DFT results

Formula; Space group; Case; Method; Remark; Result
Fe2Se; No. 63; -; r2SCAN with spin–orbit coupling; -; Se orbital moment for magnetization along the c axis -0.001 Bohr magnetons
amorphous Al0.9In0.1O1.5 on GaN; -; -; r2SCAN with hybrid band edges; "a learned potential made the glass; this method failed a lab check: barrier for electrons"; electron tunneling barrier 1.62 eV
ZrO2; No. 29; C_{Zr}, growth conditions giving the lowest defect formation energy; r2SCAN with HSE06 band edges; further charges may be stable; "E_f(q = +4, EF = E_VBM) -1.23 eV; E_f(q = +3, EF = E_VBM) -0.57 eV; E_f(q = +2, EF = E_VBM) 0.24 eV; E_f(q = +1, EF = E_VBM) 1.05 eV; E_f(q = 0, EF = E_VBM) 1.98 eV; E_f(q = -1, EF = E_VBM) 6.71 eV"
CrRhIr2; No. 40; -; r2SCAN with spin–orbit coupling; -; "magnetocrystalline anisotropy coefficient 3.21 MJ/m³; MCA energy 1.1 meV per magnetic atom"
KAuPaTe3; No. 63; 197Au Mössbauer resonance; r2SCAN+rVV10; -; "electric quadrupole splitting at the gold nucleus -0.54 mm/s; electric field gradient (EFG) Vzz at gold nuclei -5.12 ×10²¹ V/m²; (Vxx − Vyy)/Vzz at the Au site 0.06"
C10H16Cl3N5Os; No. 15; -; r2SCAN+rVV10; -; "electric field gradient (EFG) Vzz at osmium nuclei 29.1 ×10²¹ V/m²; (Vxx − Vyy)/Vzz at the Os site 0.93; modulus of the osmium nuclear quadrupole coupling e²Qq/h 605 MHz; highest zero-field quadrupole resonance frequency of the Os nuclei 343 MHz"
interface of GaN with Al0.625In0.375N on GaN(0001); -; -; HSE06 with spin–orbit coupling; the electron barrier from the first layer into the second missed its lab check; "conduction-band offset (Al0.625In0.375N minus GaN) -0.446 eV; calculated band gap Eg of Al0.625In0.375N 2.882 eV"
LuNpON; Pmma; -; r²SCAN; -; "nearest-neighbour Lu–O distance 2.17 Å; nearest-neighbour Lu–N distance 2.22 Å; nearest-neighbour Np–N distance 2.36 Å"